Calculated properties

* scheelite-type YVO4, under biaxial strain of -2% in the (100) plane: PBEsol total energy per atom referenced to zero strain 6.398 meV atom⁻¹, average in-plane stress (σ_xx + σ_yy)/2 (tensile > 0) -4.414 GPa
* nine-layer rhombohedral BaRuO3, ε_[0001] = +1.6%, uniaxial: PET-MAD-S 1.6 (machine-learned potential) total energy per atom referenced to zero strain 1.895 meV atom⁻¹, uniaxial stress σ (positive in tension) 2.720 GPa
* Nb9Fe2Ru (C2/m), under biaxial strain of +1% in the (001) plane: SevenNet-0 (machine-learned potential) total energy per atom referenced to zero strain 1.250 meV atom⁻¹, average in-plane stress (σ_xx + σ_yy)/2 (tensile > 0) 1.191 GPa
* Ta3Sn (Pm-3n), ε_[111] = -1%, uniaxial: PBEsol (remark: doubtful: a reported test of magnetic order or of stability may not show what is said of it) total energy per atom referenced to zero strain -0.912 meV atom⁻¹, uniaxial stress σ (positive in tension) 0.654 GPa
* La3Ga2 (I4/mmm), under biaxial strain of +3% in the (001) plane: WC (remark: doubtful) total energy per atom referenced to zero strain 7.451 meV atom⁻¹
* hexagonal WC (P-6m2), (11-20)-plane biaxial strain: +3%, cell clamped out of plane: PET-MAD-S 1.6 (machine-learned potential) total energy per atom referenced to zero strain 50.13 meV atom⁻¹, average in-plane stress (σ_xx + σ_yy)/2 (tensile > 0) 24.74 GPa
* rhombohedral KNbO3 (R3m), +0.5% uniaxial strain along [1-100]: PBEsol (remark: doubtful: the cells may differ in a second way, such as a distortion that only some of them made, so their differences needn't come from the stated change) total energy per atom referenced to zero strain 0.022 meV atom⁻¹, uniaxial stress σ (positive in tension) 0.253 GPa
* Sc2CuAgSn2S6 (Cm), +1% uniaxial strain along [100]: PET-OMAD-S (machine-learned potential) total energy per atom referenced to zero strain 0.249 meV atom⁻¹, uniaxial stress σ (positive in tension) 0.411 GPa
* Cd4SSe2Te (R3m), under biaxial strain of -2% in the (10-10) plane: r2SCAN total energy per atom referenced to zero strain 5.150 meV atom⁻¹, average in-plane stress (σ_xx + σ_yy)/2 (tensile > 0) -1.403 GPa
* epsilon-Bi2O3, under biaxial strain of +3% in the (100) plane: MACE-MPA-0 (machine-learned potential) (remark: doubtful: it relaxed to a cell whose proportions differ from the given one's by over 8%) total energy per atom referenced to zero strain 8.529 meV atom⁻¹, average in-plane stress (σ_xx + σ_yy)/2 (tensile > 0) 2.141 GPa
* In3GaN2As2 (Cm), (010)-plane biaxial strain: +1%, cell clamped out of plane: r2SCAN total energy per atom referenced to zero strain 2.664 meV atom⁻¹, average in-plane stress (σ_xx + σ_yy)/2 (tensile > 0) 2.088 GPa
* cubic CaSiO3 perovskite, under biaxial strain of +1.5% in the (110) plane: CHGNet 0.3.0+D3(BJ) (machine-learned potential) total energy per atom referenced to zero strain 6.066 meV atom⁻¹, average in-plane stress (σ_xx + σ_yy)/2 (tensile > 0) 6.416 GPa
* HfSn2S4Se2 (Cm), under biaxial strain of +1.2% in the (001) plane: rVV10 total energy per atom referenced to zero strain 2.585 meV atom⁻¹, average in-plane stress (σ_xx + σ_yy)/2 (tensile > 0) 1.374 GPa
* NiPdAg2O4 (P2/m), +2% biaxial strain in the (001) plane, other dimensions held: r2SCAN total energy per atom referenced to zero strain 9.546 meV atom⁻¹, average in-plane stress (σ_xx + σ_yy)/2 (tensile > 0) 5.875 GPa
* InBPSb (R3m), ε_[0001] = -1%, uniaxial: vdW-DF3-opt1 total energy per atom referenced to zero strain 1.172 meV atom⁻¹, uniaxial stress σ (positive in tension) -1.666 GPa
* Nb3Pd2 (I4/mmm), +3% biaxial strain in the (001) plane, other dimensions held: PET-OMat-S (machine-learned potential) total energy per atom referenced to zero strain 34.24 meV atom⁻¹, average in-plane stress (σ_xx + σ_yy)/2 (tensile > 0) 10.09 GPa
* LaTaO4 (Cmc2_1), (010)-plane biaxial strain: -3.6%, cell clamped out of plane: r2SCAN total energy per atom referenced to zero strain 57.45 meV atom⁻¹, average in-plane stress (σ_xx + σ_yy)/2 (tensile > 0) -20.38 GPa
* O1-NiO2 (P-3m1), +1.5% uniaxial strain along [1-100]: PET-MAD-S 1.6+D3(BJ) (machine-learned potential) total energy per atom referenced to zero strain 2.266 meV atom⁻¹, uniaxial stress σ (positive in tension) 4.807 GPa
* rhombohedral LaAlO3, under biaxial strain of -1.5% in the (0001) plane: MACE-MPA-0 (machine-learned potential) total energy per atom referenced to zero strain 6.733 meV atom⁻¹, average in-plane stress (σ_xx + σ_yy)/2 (tensile > 0) -6.543 GPa
* Ca3CdO4 (Pmmm), under biaxial strain of -0.5% in the (001) plane: PBEsol total energy per atom referenced to zero strain 0.509 meV atom⁻¹, average in-plane stress (σ_xx + σ_yy)/2 (tensile > 0) -1.230 GPa
* theta-Al2O3, under biaxial strain of -1% in the (001) plane: PBEsol total energy per atom referenced to zero strain 2.231 meV atom⁻¹, average in-plane stress (σ_xx + σ_yy)/2 (tensile > 0) -3.781 GPa
* zinc-blende ZnSe (F-43m), ε_[110] = +0.5%, uniaxial: SCAN total energy per atom referenced to zero strain 0.036 meV atom⁻¹, uniaxial stress σ (positive in tension) 0.404 GPa
* CuAu-ordered InGaP2, ε_[001] = -0.5%, uniaxial: rVV10 total energy per atom referenced to zero strain 0.136 meV atom⁻¹, uniaxial stress σ (positive in tension) -0.341 GPa
* rock-salt TiC (Fm-3m), +2% uniaxial strain along [111]: GFN1-xTB (tight binding) total energy per atom referenced to zero strain 4.367 meV atom⁻¹, uniaxial stress σ (positive in tension) 6.997 GPa
* Pb4S2SeTe (P4mm), +1.5% uniaxial strain along [100]: r²SCAN+SOC total energy per atom referenced to zero strain 1.055 meV atom⁻¹, uniaxial stress σ (positive in tension) 0.754 GPa
* ZnAlPSe (R3m), (0001)-plane biaxial strain: +2.4%, cell clamped out of plane: r2SCAN total energy per atom referenced to zero strain 13.83 meV atom⁻¹, average in-plane stress (σ_xx + σ_yy)/2 (tensile > 0) 4.149 GPa
* SiSe2 (I-42d), under biaxial strain of +2.4% in the (001) plane: r2SCAN total energy per atom referenced to zero strain 1.923 meV atom⁻¹, average in-plane stress (σ_xx + σ_yy)/2 (tensile > 0) 0.518 GPa
* Ag2HgGeTe4 (I-42m), (100)-plane biaxial strain: +1.5%, cell clamped out of plane: PET-OMat-S+D3(BJ) (machine-learned potential) total energy per atom referenced to zero strain 4.007 meV atom⁻¹, average in-plane stress (σ_xx + σ_yy)/2 (tensile > 0) 1.290 GPa
* B3N2P (Imm2), under biaxial strain of -1.5% in the (100) plane: PET-MAD-S 1.6 (machine-learned potential) total energy per atom referenced to zero strain 7.467 meV atom⁻¹, average in-plane stress (σ_xx + σ_yy)/2 (tensile > 0) -10.67 GPa
* Sc2InGaN4 (P2/m), under biaxial strain of +2.4% in the (001) plane: PBEsol total energy per atom referenced to zero strain 16.84 meV atom⁻¹, average in-plane stress (σ_xx + σ_yy)/2 (tensile > 0) 10.09 GPa
* SC16 GaAs (Pa-3), (111)-plane biaxial strain: +2.25%, cell clamped out of plane: HISS total energy per atom referenced to zero strain 12.00 meV atom⁻¹, average in-plane stress (σ_xx + σ_yy)/2 (tensile > 0) 3.879 GPa
* YSH (P-6m2), +0.8% biaxial strain in the (11-20) plane: r2SCAN total energy per atom referenced to zero strain 1.211 meV atom⁻¹, average in-plane stress (σ_xx + σ_yy)/2 (tensile > 0) 1.719 GPa